First-principles data

[r2SCAN] reduced-density amorphous InGaZnO4 (ρ = 5.53 g cm⁻³), Zn atom (bonded to 4 O at 1.94 to 1.98 Å), pristine structure from quench run 6 (remark: such values missed their lab check; a learned potential made the glass): C_Q(⁶⁷Zn) = -7.6 MHz, electric-field-gradient (EFG) asymmetry η = 0.77